Formula  System  Method  Remark  Result
isolated Co⁰–Re⁰ atom pair  lowest state identified, spin-unrestricted SCF  scalar-relativistic r²SCAN  -  net number of unpaired spins (0.3 Å apart) 2; net number of unpaired spins (0.35 Å apart) 2; net number of unpaired spins (0.4 Å apart) 2; net number of unpaired spins (0.45 Å apart) 2; net number of unpaired spins (0.5 Å apart) 2; net number of unpaired spins (0.6 Å apart) 4
isolated Sr⁰–Nb⁰ atom pair  lowest state identified, spin-unrestricted SCF  scalar-relativistic r²SCAN  -  net number of unpaired spins (0.3 Å apart) 1; net number of unpaired spins (0.35 Å apart) 1; net number of unpaired spins (0.4 Å apart) 1; net number of unpaired spins (0.45 Å apart) 1; net number of unpaired spins (0.5 Å apart) 1; net number of unpaired spins (0.6 Å apart) 1
isolated atom of iron  minimum-energy state among those found, spin-unrestricted  scalar-relativistic r²SCAN  -  net number of unpaired spins 4; highest occupied orbital energy -4.53 eV
isolated C⁰–Ti⁰ atom pair  lowest state identified, spin-unrestricted SCF  scalar-relativistic CCSD(T)  unlike r2SCAN's  net number of unpaired spins (0.125 Å apart) 2; net number of unpaired spins (0.15 Å apart) 2; net number of unpaired spins (0.2 Å apart) 2; net number of unpaired spins (0.25 Å apart) 2; net number of unpaired spins (0.3 Å apart) 2; net number of unpaired spins (0.35 Å apart) 2
isolated Ti⁰–Tl⁰ atom pair  lowest state identified, spin-unrestricted SCF  scalar-relativistic r²SCAN  -  net number of unpaired spins (0.3 Å apart) 1; net number of unpaired spins (0.35 Å apart) 1; net number of unpaired spins (0.4 Å apart) 1; net number of unpaired spins (0.45 Å apart) 3; net number of unpaired spins (0.5 Å apart) 3; net number of unpaired spins (0.6 Å apart) 1
isolated Fe⁰–Sr⁰ atom pair  lowest state identified, spin-unrestricted SCF  scalar-relativistic PBE0  unlike r2SCAN's  net number of unpaired spins (0.7 Å apart) 2; net number of unpaired spins (2.2 Å apart) 4
isolated O⁰–Zr⁰ atom pair  lowest state identified, spin-unrestricted SCF  scalar-relativistic r²SCAN  -  net number of unpaired spins (0.45 Å apart) 2; net number of unpaired spins (0.5 Å apart) 2; net number of unpaired spins (0.6 Å apart) 2; net number of unpaired spins (0.9 Å apart) 2; net number of unpaired spins (1 Å apart) 2; net number of unpaired spins (1.1 Å apart) 2
isolated Nb⁰–Cd⁰ atom pair  lowest state identified, spin-unrestricted SCF  scalar-relativistic LDA  unlike r2SCAN's  net number of unpaired spins (0.3 Å apart) 3; net number of unpaired spins (0.35 Å apart) 3; net number of unpaired spins (0.8 Å apart) 3
isolated P⁰–Ca⁰ atom pair  lowest state identified, spin-unrestricted SCF  scalar-relativistic r²SCAN  -  net number of unpaired spins (0.15 Å apart) 3; net number of unpaired spins (0.2 Å apart) 3; net number of unpaired spins (0.25 Å apart) 3; net number of unpaired spins (0.3 Å apart) 3; net number of unpaired spins (0.35 Å apart) 1; net number of unpaired spins (0.4 Å apart) 1
an isolated pair of neutral Cl and Nb atoms  lowest electronic state found, spin-unrestricted  scalar-relativistic LDA  unlike r2SCAN's  net number of unpaired spins (1.8 Å apart) 2
isolated He⁰–La⁰ atom pair  lowest state identified, spin-unrestricted SCF  scalar-relativistic r²SCAN  -  net number of unpaired spins (2 Å apart) 3; net number of unpaired spins (2.2 Å apart) 3; net number of unpaired spins (2.4 Å apart) 3; net number of unpaired spins (2.6 Å apart) 3; net number of unpaired spins (2.8 Å apart) 3; net number of unpaired spins (3 Å apart) 3
an isolated pair of neutral Kr and Pt atoms  lowest electronic state found, spin-unrestricted  scalar-relativistic ωB97M-V  unlike r2SCAN's  net number of unpaired spins (2.6 Å apart) 0.00
an isolated pair of neutral Ge and W atoms  lowest electronic state found, spin-unrestricted  scalar-relativistic Hartree-Fock  unlike r2SCAN's  net number of unpaired spins (1 Å apart) 2; net number of unpaired spins (1.3 Å apart) 4
isolated Se⁰–Xe⁰ atom pair  lowest state identified, spin-unrestricted SCF  scalar-relativistic Hartree-Fock  unlike r2SCAN's  net number of unpaired spins (0.35 Å apart) 2; net number of unpaired spins (0.45 Å apart) 2; net number of unpaired spins (0.5 Å apart) 6; net number of unpaired spins (0.7 Å apart) 4; net number of unpaired spins (2.6 Å apart) 2
isolated Sr⁰–Pb⁰ atom pair  lowest state identified, spin-unrestricted SCF  scalar-relativistic Hartree-Fock  unlike r2SCAN's  net number of unpaired spins (1.8 Å apart) 2; net number of unpaired spins (2 Å apart) 2
isolated K⁰–Ta⁰ atom pair  lowest state identified, spin-unrestricted SCF  scalar-relativistic r²SCAN  -  net number of unpaired spins (0.3 Å apart) 2; net number of unpaired spins (0.35 Å apart) 2; net number of unpaired spins (0.4 Å apart) 2; net number of unpaired spins (0.45 Å apart) 2; net number of unpaired spins (0.5 Å apart) 2; net number of unpaired spins (0.6 Å apart) 2
isolated Ba⁰–Tl⁰ atom pair  lowest state identified, spin-unrestricted SCF  scalar-relativistic LDA  unlike r2SCAN's  net number of unpaired spins (1 Å apart) 3; net number of unpaired spins (2.2 Å apart) 1
isolated V⁰–Tl⁰ atom pair  lowest state identified, spin-unrestricted SCF  scalar-relativistic r²SCAN  spin-contaminated, so the true ground state's may differ  net number of unpaired spins (1.4 Å apart) 4; net number of unpaired spins (1.5 Å apart) 4; net number of unpaired spins (1.6 Å apart) 4
an isolated pair of neutral F and W atoms  lowest electronic state found, spin-unrestricted  scalar-relativistic Hartree-Fock  unlike r2SCAN's  net number of unpaired spins (1.4 Å apart) 5; net number of unpaired spins (1.5 Å apart) 5
an isolated pair of neutral Li and Sc atoms  lowest electronic state found, spin-unrestricted  scalar-relativistic r²SCAN  spin-contaminated, so the true ground state's may differ  net number of unpaired spins (2 Å apart) 2; net number of unpaired spins (2.2 Å apart) 2; net number of unpaired spins (2.4 Å apart) 2
isolated Cs⁰–Pt⁰ atom pair  lowest state identified, spin-unrestricted SCF  scalar-relativistic Hartree-Fock  unlike r2SCAN's  net number of unpaired spins (0.9 Å apart) 3
an isolated pair of neutral Xe and Hg atoms  lowest electronic state found, spin-unrestricted  scalar-relativistic Hartree-Fock  unlike r2SCAN's  net number of unpaired spins (0.7 Å apart) 4; net number of unpaired spins (0.9 Å apart) 2
isolated Sb⁰–Lu⁰ atom pair  lowest state identified, spin-unrestricted SCF  scalar-relativistic LDA  unlike r2SCAN's  net number of unpaired spins (1.3 Å apart) 0.00; net number of unpaired spins (1.4 Å apart) 0.00
an isolated pair of neutral O and Na atoms  lowest electronic state found, spin-unrestricted  scalar-relativistic Hartree-Fock  unlike r2SCAN's  net number of unpaired spins (0.35 Å apart) 5